Simulation summary

Within r²SCAN, the (212) surface of HfTa2Sb (space group P42/mmc) is found to have a WF of 3.76 eV.
PbCO₃ (space group P6₃mc) was studied in rev-vdW-DF2, where its formation enthalpy equals -1.46 eV atom⁻¹. Experiment gives PbCO3 (cerussite, Pnma) a formation enthalpy of -700 kJ/mol (298 K).
The (010) surface plane of GaIn₃N₄ (space group Pmn2₁) was studied in r²SCAN+rVV10, where its E_surf equals 1.71 J m⁻².
Within PBEsol, Sc₃O₄ (space group Cmmm) is found to have a net spin moment of 0.00 μ_B/atom.
Within r²SCAN+rVV10, AlMnSi (space group F222) is found to have a density of 4.98 g/cm3 and a cohesion energy of 4.26 eV atom⁻¹.
Within r²SCAN, Ta₂PaB₃O₁₂ (space group C2/c) (temperature: 300) is found to have a r2SCAN-BTE phonon thermal conductivity at 300 K, maximised over all directions of 16.92 W/m-K, a lattice contribution to the thermal conductivity at 300 K (directional average, single isotope per element, r2SCAN + BTE) of 14.58 W/m-K, a fractional four-phonon contribution to the inverse lifetime of heat-carrying phonons at 300 K from Boltzmann transport theory at the r2SCAN level of 2.9 %, a phonon mean free path at 50% cumulative lattice thermal conductivity at 300 K (BTE, r2SCAN) of 105.8 nm, a κL along a at 300 K (BTE, r2SCAN) of 15.90 W/m-K and a lattice thermal cond. κ_latt ∥ b (T = 300 K, r2SCAN, Boltzmann eq.) of 12.31 W/m-K.
Within r²SCAN, RhMg₂Si₂ (space group C2/m) is found to have a net spin moment of 0.00 μ_B/atom.
Within phonons at Γ and the response to a field (r²SCAN+rVV10), pyrite-type ZnSe₂ (temperature: 600, bands: hse06, carriers: electrons, doping: 19) is found to have a zero-frequency dielectric constant ε(0) given to AMSET of 19.8 and an effective polar phonon energy of 22 meV.
Within r²SCAN+U, TiMnSr₂O₆ (space group Fm-3m) is found to have a density of 5.44 g/cm3.
Within r²SCAN, the (211) surface plane of Nb₂TaB₂ (space group P4/mbm) is found to have an E_surf of 3.28 J m⁻².
Within HSE06, LiTaIrGa (space group F-43m) is found to have a calculated bandgap energy of 1.45 eV.
Within r²SCAN+D4, Y2Hg9Ge4F24 (space group P-1) is found to have an average volume per atom of 16.1 Å^3/atom.